First-principles data

Formula & Space group & Case & Theory & Change of the net moment by a vacancy [μB] \\
\hline
Ni$_{3}$Ga & No. 221 & neutral vacancy on the nickel sublattice & r2SCAN meta-GGA & -0.56 \\